Calculated properties

formula, space group, case, lab value, method, remark, result
Ta₄MnS₈, P6₃/mmc, "neutral antisite manganese on the tantalum sublattice (site 2 of 2), 26-site supercell, all Δμ = 0 relative to the elemental phases", -, PBE, -, E_form 1.96 eV
Ba2ZnMoO6, Fm-3m, "(110) surface, 11.6 Å film", -, WC, -, IP 5.31 eV
CdZn₂O₃, Cmc2₁, -, -, r2SCAN, -, calculated band gap 0.61 eV
PtNiSi₂ (010) surface, Pmc2₁, film thickness 17.6 Å, -, PBE, -, WF 4.70 eV
In₅GaSe₄S₂, Cm, "two-dimensional structure, layer count 2", -, SevenNet-l3i5+D3(BJ) (machine-learned potential), -, energy of cleavage 0.27 J/m^2
ordered Ga₀.₆Al₀.₄As, P1, "neutral arsenic vacancy (site 3 of 5), supercell of 30 atoms", -, PBEsol, "doubtful: the cells may differ in a second way, such as a distortion that only some of them made, so their differences needn't come from the stated change", largest atomic shift in the host crystal 0.491 angstrom
Fe₃CoNi₂ (010) surface, C2/m, film thickness 7.2 Å, -, PBEsol, -, density of states within about 0.2 eV of the Fermi energy 1.098 states/eV per atom; spin polarization around the Fermi energy -65.91 %; max. atomic spin moment m_s 2.976 Bohr magnetons
LiTiO₂, -, "slab model of the (001) surface, roughly 8 angstroms thick", -, WC, -, density of states within about 0.2 eV of the Fermi energy 0.232 states/eV per atom
CrTiS₄, Cmmm, "neutral chromium vacancy, supercell of 24 atoms", -, PBE, -, average outward breathing displacement of the defect's nearest neighbours 0.104 angstrom; largest atomic shift in the host crystal 0.184 angstrom
In3Al2GaP3As3, Cm, -, -, PBEsol, -, average volume per atom 24.1 A^3/atom
AlIn₂GaN₄, Cm, -, -, PBEsol, -, average bond length from In to its 4 closest atoms 2.130 angstrom; average bond length from Al to its 4 closest atoms 1.929 angstrom
anti-Th3P4-type La₄Sb₃, -, -, -, PBE, -, density of states within about 0.4 eV of the Fermi energy 0.849 states/eV per atom
Bi₃SbSe₆, -, two-dimensional structure, -, PBE, -, IP 5.72 eV
reidite (zirconium(IV) silicate), -, -, ZrSiO4 (amorphous): band gap 6.0 eV, HSE06, -, calculated band gap 5.94 eV
CuSnF6, P-1, "Al substituting for Sn, 1 in 4", -, PBEsol, -, calculated max. energy gap near E_F 2.339 eV; calculated gap between the highest occupied and lowest unoccupied levels 0.000 eV
AlCo, P-6m2, "(11-20) surface, 5.4 Å film", -, PBEsol, -, surface energy 2.21 J/m^2
WSTe, Pm, -, -, optB88-vdW, -, density of states within about 0.4 eV of the Fermi energy 0.299 states/eV per atom
B₈C₄TeSe₃, -, two-dimensional structure, -, PET-OMat-S (machine-learned potential), doubtful: the cell and its end members may not have kept one structure, alloy formation energy referenced to the corresponding B₂CTe and B₂CSe sheets -5.077 meV atom⁻¹
Hf2ZrTiO8, Cmm2, "(010) surface, 6.8 Å film", -, SevenNet-0 (machine-learned potential), -, surface energy 0.64 J/m^2
VMoN2, P-6m2, -, -, r2SCAN, doubtful: it includes the strain energy of another functional's geometry, E_form -0.86 eV/atom
Ti₃VAl₂C₂, P3m1, "nitrogen-on-carbon substitution (next to 3 Ti and 3 V), 12.5% N doping", -, SCAN, -, density of states within about 0.4 eV of the Fermi energy 0.426 states/eV per atom
orthorhombic palladium monosilicide (010) surface, -, film thickness 5.2 Å, -, PBE, doubtful: it includes the strain energy of another functional's geometry, surface energy 1.43 J/m^2
Si₃C, P3m1, "nitrogen-on-carbon substitution (site 1 of 3), 8.33% N doping", -, PBEsol, -, lattice constant a 3.387 angstrom; unit cell dimension c 17.87 angstrom; mean dopant-site bond length (CN = 4) 2.023 angstrom; volume change per atom 0.054 %
MgZnSnO₄, Imma, "tantalum-on-tin substitution, 1 out of 4", -, PBEsol, -, calculated max. energy gap near E_F 0.876 eV; calculated gap between the highest occupied and lowest unoccupied levels 0.000 eV
cubic Na3SbSe4, I-43m, "S substituting for Se, 1 in 16", -, PBEsol, -, lattice constant a 7.392 angstrom; mean distance between the dopant and the closest atom 2.358 angstrom; volume change per atom -0.598 %
4H-germanium (0001) surface, -, 6.6-Å-thick slab passivated with hydrogen, -, r2SCAN+D3(BJ), -, electron affinity χ 3.75 eV
yttrium monoaluminate (YAlO₃), Imma, "neutral lithium interstitial, supercell of 40 atoms", -, r2SCAN, -, largest atomic shift in the host crystal 0.440 angstrom
ZrGeTe₄ (110) surface, Cmc2₁, film thickness 3.8 Å, -, PBEsol, -, average distance from each atom to its closest neighbor 2.682 angstrom; slab thickness between the outermost nuclei 4.284 angstrom; shortest interatomic distance 2.591 angstrom
Co₃RuSi₈, Pm3̄m, -, -, GFN1-xTB (tight binding), -, average volume per atom 14.4 A^3/atom
PdNiSi₂ (100) surface, Pmn2₁, film thickness 8.5 Å, -, PBEsol, -, density of states within about 0.2 eV of the Fermi energy 0.425 states/eV per atom
nickel monoaluminide (NiAl), R3̄m, "(112̄0) slab, film thickness 9.5 Å", -, PET-OMat-S (machine-learned potential), -, surface energy 1.62 J/m^2
6H-cadmium diiodide, P3̄m1, "two-dimensional structure, 1L nanosheet", -, PET-OMat-S+D3(BJ) (machine-learned potential), -, E_form -0.80 eV/atom